Calculated properties

compound	system	theory	remark	result
amorphous In-Ga-O with In:Ga = 3:1	H that isn't a hydroxyl's at an O vacancy holding one H (charge 0; with one electron trapped on metals)	HSE06 on r2SCAN geometries	not checked against measurements; a learned potential made the glass; such forms are almost never the stable ones; some sites may ionize in a larger cell	average isotropic ¹H hyperfine coupling constant over 6 sites 26 MHz; isotropic part of the hydrogen-1 hyperfine tensor (lowest of 6 sites) 2.0 MHz; isotropic part of the ¹H hyperfine tensor (highest value among 6 sites) 79 MHz; 1σ spread in A_iso(¹H) across 6 sites 28 MHz
amorphous Ga2O3	H atom (neighbours Ga at 1.58 Å (which has 3 O), Ga at 1.73 Å (5 O); nearest O at 2.46 and 2.48 Å) at an O vacancy with one H 3.4 Å away (charge 0; as H on metal; the missing O was bonded to 3 Ga; the metals nearest to the vacant site are Ga at 2.2 Å, Ga at 2.4 Å, Ga at 2.6 Å, Ga at 3.1 Å and Ga at 3.3 Å)	LAK on r2SCAN geometries	not checked against measurements; a learned potential made the glass; this form is never the stable one in HSE06	isotropic hyperfine coupling a_iso(¹H) 10.7 MHz; principal ¹H hyperfine coupling constant of least magnitude 9.4 MHz; ¹H hyperfine coupling tensor principal component (intermediate in magnitude) 10.3 MHz; A_max(¹H) (hyperfine principal value of largest magnitude) 12.5 MHz
a-In–Ga–Zn–O with cation ratio In:Ga:Zn = 3:2:1	H that isn't a hydroxyl's at an O vacancy holding one H (charge 0; with one electron trapped on metals)	HSE06 on r2SCAN geometries	not checked against measurements; a learned potential made the glass; such forms are almost never the stable ones; most sites may ionize in a larger cell; some sites have a separate and much higher structure than the next lower charge's	average isotropic ¹H hyperfine coupling constant over 14 sites 65 MHz; isotropic part of the hydrogen-1 hyperfine tensor (lowest of 14 sites) 4.0 MHz; isotropic part of the ¹H hyperfine tensor (highest value among 14 sites) 287 MHz; 1σ spread in A_iso(¹H) across 14 sites 74 MHz; ¹H isotropic hyperfine interaction, mean for the 5 sites bonded to both 1 Ga and 1 Zn 20 MHz; ¹H isotropic hyperfine interaction, mean for the 3 sites bonded to both 1 In and 1 Ga 56 MHz
InGaZnO4 in the amorphous state	H atom (neighbours Zn at 1.82 Å (which has 3 O), In at 1.88 Å (3 O); nearest O at 2.48 and 2.75 Å) at an O vacancy with one H 2.7 Å away (charge 0; as H on metal; the missing O was bonded to 1 In, 1 Ga and 1 Zn; the metals nearest to the vacant site are In at 2.0 Å, Zn at 2.1 Å, Zn at 2.3 Å, Zn at 3.1 Å and In at 3.2 Å)	HSE06 on r2SCAN geometries	not checked against measurements; a learned potential made the glass; the structure isn't a minimum in HSE06; it may ionize in a larger cell; this form is never the stable one in HSE06	isotropic hyperfine coupling a_iso(¹H) 159 MHz; principal ¹H hyperfine coupling constant of least magnitude 155 MHz; ¹H hyperfine coupling tensor principal component (intermediate in magnitude) 157 MHz; A_max(¹H) (hyperfine principal value of largest magnitude) 163 MHz
amorphous Ga-Zn-O with Ga:Zn = 5:1	H atom (neighbours Ga at 1.61 Å (which has 3 O), Ga at 2.03 Å (4 O); nearest O at 2.61 and 2.63 Å) at an O vacancy holding one H (charge 0; as H on metal; the missing O was bonded to 3 Ga; nearest metals Ga at 2.0 Å, Ga at 2.0 Å, Ga at 2.1 Å, Ga at 3.2 Å and Ga at 3.4 Å)	LAK on r2SCAN geometries	not checked against measurements; a learned potential made the glass; it may ionize in a larger cell; this form is never the stable one in HSE06	isotropic hyperfine coupling a_iso(¹H) 25.1 MHz; principal ¹H hyperfine coupling constant of least magnitude 17.2 MHz; ¹H hyperfine coupling tensor principal component (intermediate in magnitude) 17.9 MHz; A_max(¹H) (hyperfine principal value of largest magnitude) 40.2 MHz
amorphous In-Ga-Zn oxide (In:Ga:Zn = 1:2:1)	H atom (neighbours In at 1.79 Å (which has 5 O), Ga at 2.02 Å (5 O), Zn at 2.04 Å (4 O); nearest O at 2.37 and 2.41 Å) at an O vacancy with one H 3.8 Å away (charge 0; as H on metal; the missing O was bonded to 1 In and 2 Ga; the metals nearest to the vacant site are In at 1.5 Å, Ga at 1.8 Å, Zn at 2.3 Å, Ga at 2.8 Å and Zn at 3.7 Å)	r²SCAN	not checked against measurements; a learned potential made the glass; this form is never the stable one in HSE06	isotropic hyperfine coupling a_iso(¹H) 24.1 MHz; principal ¹H hyperfine coupling constant of least magnitude 23.2 MHz; ¹H hyperfine coupling tensor principal component (intermediate in magnitude) 23.5 MHz; A_max(¹H) (hyperfine principal value of largest magnitude) 25.7 MHz
a-In–Ga–Zn–O with cation ratio In:Ga:Zn = 5:1:6	H atom (neighbours In at 1.88 Å (which has 4 O), In at 2.01 Å (5 O), In at 2.15 Å (5 O); nearest O at 2.45 and 2.54 Å) at an O vacancy with one H 3.5 Å away (charge 0; as H on metal; the missing O was bonded to 3 In; the metals nearest to the vacant site are In at 2.0 Å, In at 2.3 Å, In at 2.5 Å, In at 2.8 Å and Zn at 3.4 Å)	HSE06 on r2SCAN geometries	not checked against measurements; a learned potential made the glass; it may ionize in a larger cell; this form is never the stable one in HSE06	isotropic hyperfine coupling a_iso(¹H) 18.7 MHz; principal ¹H hyperfine coupling constant of least magnitude 17.5 MHz; ¹H hyperfine coupling tensor principal component (intermediate in magnitude) 17.8 MHz; A_max(¹H) (hyperfine principal value of largest magnitude) 20.8 MHz
amorphous Ga-Zn oxide (Ga:Zn = 2:1)	H atom (neighbours Ga at 1.63 Å (which has 4 O), Zn at 1.74 Å (3 O); nearest O at 2.62 and 2.67 Å) at an O vacancy holding one H (charge 0; as H on metal; the missing O was bonded to 2 Ga and 1 Zn; nearest metals Ga at 1.6 Å, Zn at 1.8 Å, Ga at 3.0 Å, Zn at 3.3 Å and Ga at 3.4 Å)	HSE06 on r2SCAN geometries	not checked against measurements; a learned potential made the glass; this form is never the stable one in HSE06	isotropic hyperfine coupling a_iso(¹H) 1.4 MHz; principal ¹H hyperfine coupling constant of least magnitude -0.1 MHz; ¹H hyperfine coupling tensor principal component (intermediate in magnitude) 0.5 MHz; A_max(¹H) (hyperfine principal value of largest magnitude) 3.8 MHz
a-In–Ga–Zn–O with cation ratio In:Ga:Zn = 2:3:1	H atom (neighbours Ga at 1.62 Å (which has 3 O), Ga at 1.98 Å (4 O); nearest O at 2.58 and 2.62 Å) at an O vacancy holding one H (charge 0; as H on metal; the missing O was bonded to 1 In and 2 Ga; nearest metals Ga at 1.8 Å, Ga at 2.0 Å, In at 2.5 Å, In at 2.6 Å and Ga at 3.5 Å)	LAK on r2SCAN geometries	not checked against measurements; a learned potential made the glass; it may ionize in a larger cell; this form is never the stable one in HSE06	isotropic hyperfine coupling a_iso(¹H) 15.3 MHz; principal ¹H hyperfine coupling constant of least magnitude 12.7 MHz; ¹H hyperfine coupling tensor principal component (intermediate in magnitude) 13.0 MHz; A_max(¹H) (hyperfine principal value of largest magnitude) 20.2 MHz
a-In–Ga–Zn–O with cation ratio In:Ga:Zn = 1:1:4	H atom (neighbours Zn at 1.64 Å (which has 3 O), Zn at 1.73 Å (4 O); nearest O at 2.68 and 2.73 Å) at an O vacancy with one H 2.2 Å away (charge 0; as H on metal; the missing O was bonded to 4 Zn; the metals nearest to the vacant site are Zn at 1.5 Å, Zn at 2.3 Å, Zn at 2.9 Å, Zn at 3.1 Å and Zn at 3.2 Å)	HSE06 on r2SCAN geometries	not checked against measurements; a learned potential made the glass; it may ionize in a larger cell; this form is never the stable one in HSE06	isotropic hyperfine coupling a_iso(¹H) 16.9 MHz; principal ¹H hyperfine coupling constant of least magnitude 15.1 MHz; ¹H hyperfine coupling tensor principal component (intermediate in magnitude) 15.4 MHz; A_max(¹H) (hyperfine principal value of largest magnitude) 20.1 MHz
amorphous In-Ga-Zn oxide (In:Ga:Zn = 5:1:3)	H that isn't a hydroxyl's at an O vacancy holding one H (charge 0; with one electron trapped on metals)	r²SCAN	not checked against measurements; a learned potential made the glass; such forms are almost never the stable ones; most sites may ionize in a larger cell; some sites aren't minima in HSE06; some sites ionize in HSE06	average isotropic ¹H hyperfine coupling constant over 5 sites 59 MHz; isotropic part of the hydrogen-1 hyperfine tensor (lowest of 5 sites) 13 MHz; isotropic part of the ¹H hyperfine tensor (highest value among 5 sites) 96 MHz; 1σ spread in A_iso(¹H) across 5 sites 35 MHz
amorphous Ga-Zn-O with Ga:Zn = 1:5	H atom (neighbours Zn at 1.59 Å (which has 3 O), Zn at 1.88 Å (4 O); nearest O at 2.56 and 2.62 Å) at an O vacancy holding one H (charge 0; as H on metal; the missing O was bonded to 4 Zn; nearest metals Zn at 1.9 Å, Zn at 1.9 Å, Zn at 2.2 Å, Zn at 2.7 Å and Zn at 2.9 Å)	LAK on r2SCAN geometries	not checked against measurements; a learned potential made the glass; it may ionize in a larger cell; this form is never the stable one in HSE06	isotropic hyperfine coupling a_iso(¹H) 58.7 MHz; principal ¹H hyperfine coupling constant of least magnitude 54.9 MHz; ¹H hyperfine coupling tensor principal component (intermediate in magnitude) 55.4 MHz; A_max(¹H) (hyperfine principal value of largest magnitude) 65.6 MHz
amorphous In-Ga oxide (In:Ga = 1:2)	H atom (neighbours Ga at 1.62 Å (which has 4 O), Ga at 1.93 Å (5 O); nearest O at 2.44 and 2.59 Å) at an O vacancy holding one H (charge 0; as H on metal; the missing O was bonded to 3 Ga; nearest metals Ga at 1.6 Å, Ga at 2.2 Å, Ga at 2.6 Å, Ga at 2.8 Å and Ga at 3.1 Å)	r²SCAN	not checked against measurements; a learned potential made the glass; this form is never the stable one in HSE06	isotropic hyperfine coupling a_iso(¹H) 27.7 MHz; principal ¹H hyperfine coupling constant of least magnitude 26.6 MHz; ¹H hyperfine coupling tensor principal component (intermediate in magnitude) 27.0 MHz; A_max(¹H) (hyperfine principal value of largest magnitude) 29.4 MHz